First-principles data

A15 IrMo3, tantalum-on-molybdenum substitution, doped with 4.17% tantalum / r2SCAN+SOC (remark: doubtful: the cells may differ in a second way, such as a distortion that only some of them made, so their differences needn't come from the stated change) / D(E) averaged from about 0.4 eV below to about 0.4 eV above E_F: 0.993 states/eV per atom
Sr2MgGa3Sn4 (P-4m2) / r2SCAN+SOC / D(E) averaged from about 0.4 eV below to about 0.4 eV above E_F: 0.324 states/eV per atom